Simulation summary

Q: What does vdW-DF-cx give for Zn2Si2P2SbAs (space group C2) (remark: doubtful: it includes the strain energy of another functional's geometry)?
A: The excess enthalpy over a mechanical mixture of I212121 ZnSiPAs and I212121 ZnSiPSb is 3.487 meV/atom.